Computed values

Ru(0001) with one hcp-bound O atom per four top-layer Ru atoms (2×2 periodicity), N atom (bonded to 2 H, and to 2 Ru of the surface) of intact adsorbed NH2, coverage 0.99 per nm² | RPBE ΔSCF on r2SCAN+rVV10 geometries (remark: not checked against measurements) | shift in N 1s core ionisation energy (binding energy plus adsorbate-free surface work function) relative to nitrogen attached to 3 H in NH3 gas: -2.51 eV
porous OSG low-k dielectric (SiCOH) with Si:CH3 = 3:2 (represented by Si27C18O45H54), reaction Si-CH3 + HF → Si-F + CH4 of one molecule with one Si-CH3 bond, at one 1.84 Å bond picked for a low product, with the attacked Si bonded to 3 O and 1 C, and the leaving C to 3 H and 1 Si at angles of 109°, 111° and 113° to the bond, at the transition state | r2SCAN+rVV10 (remark: the glass is a bond-switching model) | atoms-in-molecules (AIM) charge on the Si undergoing attack: 3.19 e | leaving C Bader charge: -0.70 e | net Bader charge on the reacting molecule's F: -0.80 e | Bader charge q(H) of the transferred atom: 0.44 e
the reaction OSiO* → SiO* + O* on Al-terminated θ-CuAl2(001) | harmonic transition-state theory on r2SCAN+rVV10//rev-vdW-DF2 (remark: the same calculation in rev-vdW-DF2 missed its lab check on barriers) | log10 kb (s⁻¹ per site, unit coverages) at 300 °C: 3.8
amorphous InGaZnO4 (cooled at 270 K/ps), Zn atom (bonded to 4 O at 1.91 to 2.03 Å), defect-free, quenched sample 2 | r2SCAN meta-GGA (remark: such values missed their lab check; a learned potential made the glass) | ⁶⁷Zn quadrupolar coupling constant C_Q: 16.5 MHz | η (EFG): 0.86